First-principles data

MoCl5(ads) on Mo3Si(110) (Si-term., 3.0 N(CH3)2/nm² preadsorbed), 1.35 nm² cell by rev-vdW-DF2 (remark: the layer rearranges into a higher form than its reference, and a lower one may exist) -> shortest bond from adsorbate Mo to surface Si 2.72 Å, shortest bond from adsorbate Mo to surface Mo 2.80 Å, shortest bond from adsorbate Cl to surface Si 2.29 Å, shortest bond from adsorbate Cl to surface Mo 2.55 Å, longest Mo-Cl bond length within the adsorbate 2.49 Å